Formula, Symmetry, Case, Method, Remark, Result
Cu, "Fm-3m, #225", "Co_Cu–P_Cu defect pair, 108 atoms in the defect-free supercell", r2SCAN, this method missed its lab check on indium's pairs in Cu and Ag; a lower filling of the d orbitals may be missing, "binding energy (most stable structure identified, positive for attraction and negative for repulsion) 0.009 eV"
defect-free freestanding 1H-WSe2 monolayer with one C atom on it, -, -, r2SCAN+rVV10, barely checked against measurements; a lower state that displaces an atom of the sheet isn't counted, "adsorption energy E_ads at the most favourable site (referenced to the free atom, positive means bound) 3.94 eV"
Mo, "Im-3m, #229", "interstitial H paired with Cl substituting for Mo, 108-site supercell, pair distance 2.17 Å, no shared host neighbors, H coordinated to 3 Mo", r2SCAN, not checked against measurements, binding energy Eb (positive values indicate an attractive interaction) 0.517 eV
Ru, "P6_3/mmc, #194", "Cl-F pair (both atoms off-center substitutionals on Ru sites), 96 sites, Cl–F distance 2.56 Å, site-to-site distance 2.65 Å, zero shared host neighbours, Cl 4-fold and F 3-fold coordinated by Ru", RPBE on rescaled r2SCAN geometries, the same calculation in r2SCAN missed its lab check on indium's pairs in Cu and Ag; may include binding to the vacancies beside the guests, binding energy Eb (positive values indicate an attractive interaction) 1.282 eV
one Ca adatom on free-standing 1L 1H-MoS2 with one substitutional Re (Re_Mo), -, -, RPBE on r2SCAN+rVV10 geometries, the same calculation in r2SCAN+rVV10 missed its lab check, "E_ads at the most favorable site, referenced to the isolated atom, positive for binding 1.08 eV; ETS − E_free atom for penetration through the sheet 4.87 eV; relative energy of the deepest site (zero: adatom on pristine sheet) -0.33 eV; transition-state energy for passing through the sheet, relative to an adatom on the pristine sheet 5.62 eV"
one Br atom on free-standing graphene with a Stone-Wales defect, -, -, HSE06-D3(BJ) on r2SCAN+rVV10 geometries, barely checked against measurements, "adsorption energy E_ads at the most favourable site (referenced to the free atom, positive means bound) 0.73 eV; adsorption energy referenced to ½ Br2, at the deepest site 0.42 eV; ΔE vs a pristine-sheet adatom (deepest site) -0.15 eV"
RuAl, "Pm-3m, #221", "substitutional Mn-Mn pair on Al sites, CsCl-type, 108 sites, relaxed pair distance 4.23 Å, unrelaxed site spacing 4.22 Å, sharing 2 host nearest neighbours, antiparallel spins", r2SCAN, not checked against measurements; the lone Mn would take another site where the host is poor in Ru, binding energy Eb (positive values indicate an attractive interaction) -0.004 eV
defect-free freestanding 1H-MoS2 monolayer with one P atom on it, -, -, r2SCAN+rVV10, barely checked against measurements; a lower state that displaces an atom of the sheet isn't counted, "adsorption energy E_ads at the most favourable site (referenced to the free atom, positive means bound) 0.79 eV"
Al, "Fm-3m, #225", "interstitial O paired with Ta substituting for Al, cell with 108 lattice sites, defect–defect distance 4.31 Å, 1 bridging host atom, O 4-fold coordinated to Al", PBEsol on rescaled r2SCAN geometries, "not checked against measurements; the interaction reaches far, so further shells and periodic images may matter", binding energy Eb (positive values indicate an attractive interaction) 0.088 eV
"Ti adatom on a free-standing 1H-MoS2 monolayer with a single top-side S vacancy, biaxially stretched by 2%", -, -, RPBE on r2SCAN+rVV10 geometries, the same calculation in r2SCAN+rVV10 missed its lab check, "E_ads at the most favorable site, referenced to the isolated atom, positive for binding 4.92 eV; ETS − E_free atom for penetration through the sheet -1.01 eV; relative energy of the deepest site (zero: adatom on pristine sheet) -2.81 eV; transition-state energy for passing through the sheet, relative to an adatom on the pristine sheet 1.10 eV"
Ir, "Fm-3m, #225", "C-F pair, with C interstitial and F substituting off-center for Ir,, 108-site cell, pair separation 1.33 Å, 3 common host neighbours, C with 3 and F with 12 Ir neighbours", r2SCAN, "not checked against measurements; may include binding to the vacancy beside F; the interaction reaches far, so further shells and periodic images may matter", binding energy Eb (positive values indicate an attractive interaction) 1.272 eV
NiSi, "Pnma, #62", "defect pair of platinum and off-center carbon, each replacing one nickel atom,, MnP structure, 96-atom host supercell, relaxed distance 3.40 Å, ideal site distance 3.85 Å, 2 common host neighbors, C with 4 Si and 1 Ni neighbors", r2SCAN, "not checked against measurements; may include binding to the vacancy beside C; the interaction reaches far, so further shells and periodic images may matter", binding energy Eb (positive values indicate an attractive interaction) 0.110 eV
"Cr adatom on a free-standing 1H-MoS2 monolayer with a single top-side S vacancy, biaxially stretched by 6%", -, -, HSE06+rVV10 on r2SCAN+rVV10 geometries, the same calculation in r2SCAN+rVV10 missed its lab check, "E_ads at the most favorable site, referenced to the isolated atom, positive for binding 3.00 eV; ETS − E_free atom for penetration through the sheet -2.16 eV; relative energy of the deepest site (zero: adatom on pristine sheet) -0.70 eV; transition-state energy for passing through the sheet, relative to an adatom on the pristine sheet 0.15 eV"
one Nb atom on a substrate-free 1H-MoSe2 single layer with an isolated Se vacancy in the upper atomic plane of Se, -, -, RPBE on r2SCAN+rVV10 geometries, the same calculation in r2SCAN+rVV10 missed its lab check, "E_ads at the most favorable site, referenced to the isolated atom, positive for binding 4.89 eV; relative energy of the deepest site (zero: adatom on pristine sheet) -3.19 eV"
Sr single atom on freestanding 1H-MoS2 (monolayer) with a 21.8° tilt grain boundary of 5-7 dislocation cores and S-S bonds, -, -, HSE06+rVV10 on r2SCAN+rVV10 geometries, the same calculation in r2SCAN+rVV10 missed its lab check, "E_ads at the most favorable site, referenced to the isolated atom, positive for binding 4.30 eV; ETS − E_free atom for penetration through the sheet 0.14 eV; relative energy of the deepest site (zero: adatom on pristine sheet) -2.72 eV; transition-state energy for passing through the sheet, relative to an adatom on the pristine sheet 1.72 eV"
one Pb atom on free-standing monolayer 1H-WS2 with two neighbouring S vacancies in the upper face, -, -, r2SCAN+rVV10, this method missed its lab check, "E_ads at the most favorable site, referenced to the isolated atom, positive for binding 3.00 eV; ETS − E_free atom for penetration through the sheet 4.08 eV; most favorable site energy measured from bulk lead 0.10 eV; saddle-point energy for Pb permeation through the sheet, relative to bulk Pb 7.18 eV; relative energy of the deepest site (zero: adatom on pristine sheet) -2.05 eV; transition-state energy for passing through the sheet, relative to an adatom on the pristine sheet 5.03 eV"
Co, "Fm-3m, #225", "interstitial H paired with Mn substituting for Co, cell with 108 lattice sites, defect–defect distance 3.95 Å, 1 bridging host atom, H 6-fold coordinated to Co", PBEsol on rescaled r2SCAN geometries, not checked against measurements, binding energy Eb (positive values indicate an attractive interaction) -0.003 eV
Rh, "Fm-3m, #225", "interstitial O paired with Ti substituting for Rh, 108-site cell, d_pair = 3.19 Å, 2 host neighbors in common, CN(O–Rh) = 4", PBEsol on rescaled r2SCAN geometries, "not checked against measurements; the interaction reaches far, so further shells and periodic images may matter", binding energy Eb (positive values indicate an attractive interaction) -0.025 eV
single Cd atom on freestanding pristine monolayer 1T-PtS2, -, -, r2SCAN+rVV10, this method missed its lab check; may not be converged, "E_ads at the most favorable site, referenced to the isolated atom, positive for binding 0.31 eV; most favorable site energy measured from bulk cadmium 1.02 eV"
one Ta atom on free-standing monolayer 1T-SnS2 with one S vacancy in the upper face, -, -, RPBE on r2SCAN+rVV10 geometries, "the same calculation in r2SCAN+rVV10 missed its lab check; may not be converged; at its deepest site the atom has taken the place of one Sn, which it pushed off", "E_ads at the most favorable site, referenced to the isolated atom, positive for binding 8.51 eV; relative energy of the deepest site (zero: adatom on pristine sheet) -1.93 eV"
one V atom on free-standing monolayer 1H-MoTe2 with one Mo vacancy, -, -, rev-vdW-DF2 on r2SCAN+rVV10 geometries, the same calculation in r2SCAN+rVV10 missed its lab check, "E_ads at the most favorable site, referenced to the isolated atom, positive for binding 9.23 eV; ETS − E_free atom for penetration through the sheet -2.71 eV; relative energy of the deepest site (zero: adatom on pristine sheet) -7.22 eV; transition-state energy for passing through the sheet, relative to an adatom on the pristine sheet -0.69 eV"
isolated Sr atom on substrate-free 1H-WS2 single layer with a same-side S vacancy pair on nearest-neighbour sites of the upper face, -, -, rev-vdW-DF2 on r2SCAN+rVV10 geometries, the same calculation in r2SCAN+rVV10 missed its lab check, "E_ads at the most favorable site, referenced to the isolated atom, positive for binding 3.56 eV; ETS − E_free atom for penetration through the sheet 5.64 eV; relative energy of the deepest site (zero: adatom on pristine sheet) -2.70 eV; transition-state energy for passing through the sheet, relative to an adatom on the pristine sheet 6.50 eV"
lone cesium adatom on suspended monolayer 1H-MoTe2 with one oxygen dopant replacing an Te atom of the upper face, -, -, HSE06+rVV10 on r2SCAN+rVV10 geometries, the same calculation in r2SCAN+rVV10 missed its lab check, "E_ads at the most favorable site, referenced to the isolated atom, positive for binding 2.85 eV; ETS − E_free atom for penetration through the sheet 3.78 eV; relative energy of the deepest site (zero: adatom on pristine sheet) -1.06 eV; transition-state energy for passing through the sheet, relative to an adatom on the pristine sheet 5.57 eV"
atomic phosphorus (one atom) on freestanding 1L 1H-WS2 with one vacancy in the top S sublayer, -, -, r2SCAN+rVV10, barely checked against measurements, "adsorption energy E_ads at the most favourable site (referenced to the free atom, positive means bound) 4.52 eV; ΔE vs a pristine-sheet adatom (deepest site) -3.94 eV"